H interstitial near the amorphous Al2O3/monolayer WSe2 interface, 0.4 Å on the monolayer WSe2 side of interface 2, bonded to 1 oxygen at charge +1 but to 2 aluminum at charge -1 | HSE06+D3(BJ) (remark: one site in one model; one charge is only metastable; its depth differs with its charge; this method missed its lab check; includes rebonding) | vertical charge transition level (0 → +1, at the charge-0 geometry) above the valence band edge of monolayer WSe2 0.19 eV | E(q = +1, geometry of q = 0) − E(q = +1, relaxed geometry) 2.35 eV | configuration coordinate displacement ΔQ for the +1/0 transition 6.4 amu^½ Å